* beta-GaS (P63/mmc), +4.5% shear strain between [11-20] and [1-100]: r2SCAN+D3(BJ) calculated electronic band gap 1.75 eV; vs measured: unstrained GaS (P63/mmc): band gap 2.53 eV